Computed values

r2SCAN+rVV10 predicts that a 5-layer stack of WS2 in AbA CaC AcA BaB AbA stacking (sites lettered from the bottom, anions in capitals) has an interlayer gap d between layers 1 and 2 from the bottom, measured between facing atomic planes of 3.128 Å, an interlayer gap d between layers 2 and 3 from the bottom, measured between facing atomic planes of 3.126 Å, an interlayer gap d between layers 3 and 4 from the bottom, measured between facing atomic planes of 3.118 Å and an interlayer gap d between layers 4 and 5 from the bottom, measured between facing atomic planes of 3.135 Å.
rev-vdW-DF2 gives a 5-layer stack of MoS2 in AbA BcB CaC BcB CbC stacking (sites lettered from the bottom, anions in capitals) (remark: not checked against measurements) an interlayer gap d between layers 1 and 2 from the bottom, measured between facing atomic planes of 3.017 Å, an interlayer gap d between layers 2 and 3 from the bottom, measured between facing atomic planes of 3.016 Å, an interlayer gap d between layers 3 and 4 from the bottom, measured between facing atomic planes of 3.017 Å and an interlayer gap d between layers 4 and 5 from the bottom, measured between facing atomic planes of 3.042 Å.
optB86b-vdW predicts that a 5-layer stack of BN in Ab Bc Ab Bc Cb stacking (sites lettered from the bottom, anions in capitals) (remark: not checked against measurements) has an interlayer gap d between layers 1 and 2 from the bottom, measured between facing atomic planes of 3.258 Å, an interlayer gap d between layers 2 and 3 from the bottom, measured between facing atomic planes of 3.247 Å, an interlayer gap d between layers 3 and 4 from the bottom, measured between facing atomic planes of 3.248 Å and an interlayer gap d between layers 4 and 5 from the bottom, measured between facing atomic planes of 3.275 Å.